Calculated properties

Within r2SCAN+SOC, mobile electrons in LaAlO₃ (No. 140) is found to have a Seebeck coefficient at 600 K (doping 1e+18 per cm³) of -513 μV/K, a Seebeck coefficient at 600 K (doping 1e+19 per cm³) of -317 μV/K, a Seebeck coefficient at 600 K (doping 1e+20 per cm³) of -139 μV/K and a Seebeck coefficient at 600 K (doping 1e+21 per cm³) of -45 μV/K.
Electrons in rock-salt MgSe (Fm-3m) was studied in HSE06+SOC, where its Seebeck coefficient at 600 K (doping 1e+18 per cm³) equals -522 μV/K, its Seebeck coefficient at 600 K (doping 1e+19 per cm³) equals -325 μV/K and its Seebeck coefficient at 600 K (doping 1e+20 per cm³) equals -145 μV/K.
Hole carriers in MgGa₂Se₂S₂ (No. 166) was studied in HSE06+SOC, where its Seebeck coefficient at 600 K (doping 1e+18 per cm³) equals 731 μV/K, its Seebeck coefficient at 600 K (doping 1e+19 per cm³) equals 533 μV/K, its Seebeck coefficient at 600 K (doping 1e+20 per cm³) equals 337 μV/K and its Seebeck coefficient at 600 K (doping 1e+21 per cm³) equals 149 μV/K.
Electrons in monoclinic AlNbO4 (C2/m) was studied in r2SCAN+SOC, where its Seebeck coefficient at 600 K (doping 1e+18 per cm³) equals -705 μV/K, its Seebeck coefficient at 600 K (doping 1e+19 per cm³) equals -507 μV/K, its Seebeck coefficient at 600 K (doping 1e+20 per cm³) equals -310 μV/K and its Seebeck coefficient at 600 K (doping 1e+21 per cm³) equals -131 μV/K.
Within HSE06+SOC, hole carriers in InAlS₂ (No. 15) is found to have a Seebeck coefficient at 600 K (doping 1e+18 per cm³) of 655 μV/K, a Seebeck coefficient at 600 K (doping 1e+19 per cm³) of 457 μV/K, a Seebeck coefficient at 600 K (doping 1e+20 per cm³) of 262 μV/K and a Seebeck coefficient at 600 K (doping 1e+21 per cm³) of 89 μV/K.
Within r2SCAN+SOC, hole carriers in MgZn₂S₃ (No. 44) is found to have a Seebeck coefficient at 600 K (doping 1e+18 per cm³) of 717 μV/K, a Seebeck coefficient at 600 K (doping 1e+19 per cm³) of 519 μV/K, a Seebeck coefficient at 600 K (doping 1e+20 per cm³) of 324 μV/K and a Seebeck coefficient at 600 K (doping 1e+21 per cm³) of 145 μV/K.
Hole carriers in Na₅Y₄Si₄O₁₆F (No. 82) was studied in HSE06+SOC (remark: The holes are so heavy that they may hop rather than move in bands, which the calculation assumes), where its Seebeck coefficient at 600 K (doping 1e+18 per cm³) equals 836 μV/K, its Seebeck coefficient at 600 K (doping 1e+19 per cm³) equals 638 μV/K, its Seebeck coefficient at 600 K (doping 1e+20 per cm³) equals 440 μV/K and its Seebeck coefficient at 600 K (doping 1e+21 per cm³) equals 243 μV/K.
Within HSE06+SOC, mobile electrons in BaTi(PO₄)₂ (No. 12) is found to have a Seebeck coefficient at 600 K (doping 1e+18 per cm³) of -768 μV/K, a Seebeck coefficient at 600 K (doping 1e+19 per cm³) of -570 μV/K, a Seebeck coefficient at 600 K (doping 1e+20 per cm³) of -371 μV/K and a Seebeck coefficient at 600 K (doping 1e+21 per cm³) of -168 μV/K.
Within r2SCAN+SOC, hole carriers in ScAlSe₃ (No. 40) is found to have a Seebeck coefficient at 600 K (doping 1e+18 per cm³) of 560 μV/K, a Seebeck coefficient at 600 K (doping 1e+19 per cm³) of 363 μV/K, a Seebeck coefficient at 600 K (doping 1e+20 per cm³) of 175 μV/K and a Seebeck coefficient at 600 K (doping 1e+21 per cm³) of 60 μV/K.
Within r2SCAN+SOC, hole carriers in Cu₂ZnGeSe₂S₂ (No. 31) (remark: The undoped crystal's own electrons and holes change the coefficient by 10 μV/K or more up to 10¹⁸ per cm³ at 600 K and up to 10¹⁹ at 900 K, and the second set's often at heavier doping and lower temperature too. Those values, of which some even have their sign reversed, hang on the gap, and on giving electrons and holes the same relaxation time. r2SCAN usually makes a gap too narrow. HSE06 gives these bands a gap of 1.45 eV) is found to have a Seebeck coefficient at 600 K (doping 1e+18 per cm³) of 569 μV/K, a Seebeck coefficient at 600 K (doping 1e+19 per cm³) of 388 μV/K, a Seebeck coefficient at 600 K (doping 1e+20 per cm³) of 208 μV/K and a Seebeck coefficient at 600 K (doping 1e+21 per cm³) of 100 μV/K.
Within HSE06+SOC, holes in BaCdP2O7 (P-1) (remark: The holes are so heavy that they may hop rather than move in bands, which the calculation assumes) is found to have a Seebeck coefficient at 600 K (doping 1e+18 per cm³) of 799 μV/K, a Seebeck coefficient at 600 K (doping 1e+19 per cm³) of 600 μV/K, a Seebeck coefficient at 600 K (doping 1e+20 per cm³) of 402 μV/K and a Seebeck coefficient at 600 K (doping 1e+21 per cm³) of 205 μV/K.
Mobile electrons in GeSb₂Se₄ (No. 166) was studied in HSE06+SOC, where its Seebeck coefficient at 600 K (doping 1e+18 per cm³) equals -288 μV/K, its Seebeck coefficient at 600 K (doping 1e+19 per cm³) equals -211 μV/K and its Seebeck coefficient at 600 K (doping 1e+20 per cm³) equals -105 μV/K.
Hole carriers in BaCaTaN₃ (No. 63) was studied in HSE06+SOC, where its Seebeck coefficient at 600 K (doping 1e+18 per cm³) equals 745 μV/K, its Seebeck coefficient at 600 K (doping 1e+19 per cm³) equals 547 μV/K, its Seebeck coefficient at 600 K (doping 1e+20 per cm³) equals 351 μV/K and its Seebeck coefficient at 600 K (doping 1e+21 per cm³) equals 168 μV/K.
Electrons in SrPdTeO6 (P312) was studied in r2SCAN+SOC, where its Seebeck coefficient at 600 K (doping 1e+18 per cm³) equals -778 μV/K, its Seebeck coefficient at 600 K (doping 1e+19 per cm³) equals -580 μV/K, its Seebeck coefficient at 600 K (doping 1e+20 per cm³) equals -382 μV/K and its Seebeck coefficient at 600 K (doping 1e+21 per cm³) equals -190 μV/K.
Hole carriers in Ba₃Te₄O₁₁ (No. 2) was studied in r2SCAN+SOC (remark: The holes are so heavy that they may hop rather than move in bands, which the calculation assumes), where its Seebeck coefficient at 600 K (doping 1e+18 per cm³) equals 754 μV/K, its Seebeck coefficient at 600 K (doping 1e+19 per cm³) equals 556 μV/K, its Seebeck coefficient at 600 K (doping 1e+20 per cm³) equals 357 μV/K and its Seebeck coefficient at 600 K (doping 1e+21 per cm³) equals 154 μV/K.
Hole carriers in half-Heusler ScNiBi was studied in HSE06+SOC, where its Seebeck coefficient at 600 K (doping 1e+18 per cm³) equals 5 μV/K, its Seebeck coefficient at 600 K (doping 1e+19 per cm³) equals 78 μV/K, its Seebeck coefficient at 600 K (doping 1e+20 per cm³) equals 153 μV/K and its Seebeck coefficient at 600 K (doping 1e+21 per cm³) equals 46 μV/K.
Hole carriers in Pb₂TiO₄ (No. 62) was studied in r2SCAN+SOC, where its Seebeck coefficient at 600 K (doping 1e+18 per cm³) equals 708 μV/K, its Seebeck coefficient at 600 K (doping 1e+19 per cm³) equals 510 μV/K, its Seebeck coefficient at 600 K (doping 1e+20 per cm³) equals 314 μV/K and its Seebeck coefficient at 600 K (doping 1e+21 per cm³) equals 134 μV/K.
Electrons in Bi2O3 (Pbcn) was studied in HSE06+SOC, where its Seebeck coefficient at 600 K (doping 1e+18 per cm³) equals -520 μV/K, its Seebeck coefficient at 600 K (doping 1e+19 per cm³) equals -324 μV/K, its Seebeck coefficient at 600 K (doping 1e+20 per cm³) equals -143 μV/K and its Seebeck coefficient at 600 K (doping 1e+21 per cm³) equals -39 μV/K.
Mobile electrons in GaGeS (No. 166) was studied in HSE06+SOC, where its Seebeck coefficient at 600 K (doping 1e+18 per cm³) equals -364 μV/K, its Seebeck coefficient at 600 K (doping 1e+19 per cm³) equals -181 μV/K and its Seebeck coefficient at 600 K (doping 1e+20 per cm³) equals -71 μV/K.
Hole carriers in sulvanite-type Cu₃TaSe₄ was studied in r2SCAN+SOC, where its Seebeck coefficient at 600 K (doping 1e+18 per cm³) equals 673 μV/K, its Seebeck coefficient at 600 K (doping 1e+19 per cm³) equals 476 μV/K, its Seebeck coefficient at 600 K (doping 1e+20 per cm³) equals 284 μV/K and its Seebeck coefficient at 600 K (doping 1e+21 per cm³) equals 125 μV/K.
Within r2SCAN+SOC, holes in YAl2N3 (Cmc21) is found to have a Seebeck coefficient at 600 K (doping 1e+18 per cm³) of 678 μV/K, a Seebeck coefficient at 600 K (doping 1e+19 per cm³) of 480 μV/K, a Seebeck coefficient at 600 K (doping 1e+20 per cm³) of 291 μV/K and a Seebeck coefficient at 600 K (doping 1e+21 per cm³) of 142 μV/K.
Mobile electrons in BaYGe₄N₇ (No. 186) was studied in HSE06+SOC, where its Seebeck coefficient at 600 K (doping 1e+18 per cm³) equals -417 μV/K, its Seebeck coefficient at 600 K (doping 1e+19 per cm³) equals -226 μV/K and its Seebeck coefficient at 600 K (doping 1e+20 per cm³) equals -79 μV/K.
Within r2SCAN+SOC, mobile electrons in B3 BeTe is found to have a Seebeck coefficient at 600 K (doping 1e+18 per cm³) of -591 μV/K, a Seebeck coefficient at 600 K (doping 1e+19 per cm³) of -394 μV/K, a Seebeck coefficient at 600 K (doping 1e+20 per cm³) of -205 μV/K and a Seebeck coefficient at 600 K (doping 1e+21 per cm³) of -71 μV/K.
Mobile electrons in Mg₃ZnO₄ (No. 221) was studied in HSE06+SOC, where its Seebeck coefficient at 600 K (doping 1e+18 per cm³) equals -430 μV/K, its Seebeck coefficient at 600 K (doping 1e+19 per cm³) equals -237 μV/K and its Seebeck coefficient at 600 K (doping 1e+20 per cm³) equals -83 μV/K.
Mobile electrons in elpasolite Rb₂KGaF₆ was studied in r2SCAN+SOC, where its Seebeck coefficient at 600 K (doping 1e+18 per cm³) equals -497 μV/K, its Seebeck coefficient at 600 K (doping 1e+19 per cm³) equals -301 μV/K and its Seebeck coefficient at 600 K (doping 1e+20 per cm³) equals -126 μV/K.
Electrons in Rb2MgH4 (Pnma) was studied in HSE06+SOC, where its Seebeck coefficient at 600 K (doping 1e+18 per cm³) equals -642 μV/K, its Seebeck coefficient at 600 K (doping 1e+19 per cm³) equals -444 μV/K, its Seebeck coefficient at 600 K (doping 1e+20 per cm³) equals -248 μV/K and its Seebeck coefficient at 600 K (doping 1e+21 per cm³) equals -71 μV/K.
Mobile electrons in CuIn₂PSe₂ (No. 119) was studied in HSE06+SOC, where its Seebeck coefficient at 600 K (doping 1e+18 per cm³) equals -276 μV/K and its Seebeck coefficient at 600 K (doping 1e+19 per cm³) equals -115 μV/K.
Hole carriers in InGeTe₃ (No. 162) was studied in r2SCAN+SOC (remark: The undoped crystal's own electrons and holes change the coefficient by 10 μV/K or more up to 10¹⁸ per cm³ at 600 K and up to 10¹⁹ at 900 K, and the second set's often at heavier doping and lower temperature too. Those values, of which some even have their sign reversed, hang on the gap, and on giving electrons and holes the same relaxation time. r2SCAN usually makes a gap too narrow. HSE06 gives these bands a gap of 0.78 eV), where its Seebeck coefficient at 600 K (doping 1e+18 per cm³) equals 476 μV/K, its Seebeck coefficient at 600 K (doping 1e+19 per cm³) equals 351 μV/K, its Seebeck coefficient at 600 K (doping 1e+20 per cm³) equals 208 μV/K and its Seebeck coefficient at 600 K (doping 1e+21 per cm³) equals 106 μV/K.
Electrons in CsNb(PO4)2 (C2/m) was studied in HSE06+SOC, where its Seebeck coefficient at 600 K (doping 1e+18 per cm³) equals -702 μV/K, its Seebeck coefficient at 600 K (doping 1e+19 per cm³) equals -504 μV/K, its Seebeck coefficient at 600 K (doping 1e+20 per cm³) equals -309 μV/K and its Seebeck coefficient at 600 K (doping 1e+21 per cm³) equals -134 μV/K.
Electrons in InGaAsP (R3m) was studied in HSE06+SOC, where its Seebeck coefficient at 600 K (doping 1e+18 per cm³) equals -283 μV/K, its Seebeck coefficient at 600 K (doping 1e+19 per cm³) equals -123 μV/K and its Seebeck coefficient at 600 K (doping 1e+20 per cm³) equals -62 μV/K.
Within HSE06+SOC, mobile electrons in SrLa₂HfO₆ (No. 146) is found to have a Seebeck coefficient at 600 K (doping 1e+18 per cm³) of -508 μV/K, a Seebeck coefficient at 600 K (doping 1e+19 per cm³) of -312 μV/K, a Seebeck coefficient at 600 K (doping 1e+20 per cm³) of -138 μV/K and a Seebeck coefficient at 600 K (doping 1e+21 per cm³) of -73 μV/K.
Hole carriers in SnGe₃Te₄ (No. 160) was studied in r2SCAN+SOC (remark: The undoped crystal's own electrons and holes change the coefficient by 10 μV/K or more up to 10¹⁸ per cm³ at 300 K, up to 10¹⁹ at 600 K and up to 10¹⁹ at 900 K, and the second set's often at heavier doping and lower temperature too. Those values hang on the gap, and on giving electrons and holes the same relaxation time. r2SCAN usually makes a gap too narrow. HSE06 gives these bands a gap of 0.17 eV), where its Seebeck coefficient at 600 K (doping 1e+18 per cm³) equals 65 μV/K, its Seebeck coefficient at 600 K (doping 1e+19 per cm³) equals 189 μV/K and its Seebeck coefficient at 600 K (doping 1e+20 per cm³) equals 172 μV/K.